{"formula": "Ba2 Nb1 O6 Ti1", "sg": "P4/mmm", "xc": "GGA-PBEsol", "volume [Å³ per atom]": 13.0}
{"formula": "Si1 Sn11", "sg": "Cm", "xc": "rev-vdW-DF2", "remark": "doubtful: it includes the strain energy of another functional's geometry", "formation energy [eV per atom]": 0.04}
{"formula": "Al3 O8 Sc1 Zn2", "sg": "Cm", "xc": "GGA-PBE", "remark": "doubtful", "hole mass (harmonic mean over directions) [m_e]": 2.120}
{"formula": "Si1 Ta1", "sg": "Cmmm", "xc": "GGA-PBE", "density of states within about 0.2 eV of the Fermi level [states/eV per atom]": 0.417, "mean Fermi velocity [10⁵ m/s]": 8.186, "shear modulus (Hill average) [GPa]": 92.00, "Young's modulus (Hill average) [GPa]": 236.2}
{"formula": "ordered Hf0.25Zr0.75O2", "sg": "R-3m", "xc": "MACE-MPA-0 (machine-learned potential)", "bulk modulus [GPa]": 235}
{"formula": "Ca6 Hf1 O8", "sg": "Fm-3m", "xc": "GGA-PBEsol", "hole mass (harmonic mean over directions) [m_e]": 1.264}
{"formula": "ordered MgSn0.25Ge0.25Si0.5O3", "sg": "P1", "case": "ε_biax = -1% in the (100) plane", "xc": "GGA-PBEsol", "energy relative to the unstrained cell [meV/atom]": 1.142, "mean in-plane stress, positive in tension [GPa]": -1.102}
{"formula": "Bi1 Na1 O6 Sn2", "sg": "P4mm", "case": "at a pressure of 1.5 GPa", "xc": "GLLB-SC", "computed smallest direct gap [eV]": 4.202}
{"formula": "sulfur", "sg": "P3221", "case": "[1-100] axis strained uniaxially by -1.5%", "xc": "PET-MAD-S 1.6+D3(BJ) (machine-learned potential)", "energy relative to the unstrained cell [meV/atom]": -0.013, "uniaxial stress, positive in tension [GPa]": -0.051}
{"formula": "CdCu3O4", "sg": "Pm", "xc": "r²SCAN", "density of states at the Fermi level [states/eV per atom]": 0.546}
{"formula": "zinc metastannate", "sg": "Cm", "xc": "SevenNet-l3i5 (machine-learned potential)", "volume [Å³ per atom]": 13.2}
{"formula": "Ba2SrTi3O9", "sg": "Pmm2", "xc": "rigid-ion Morse (force field)", "remark": "doubtful", "bulk modulus [GPa]": 164}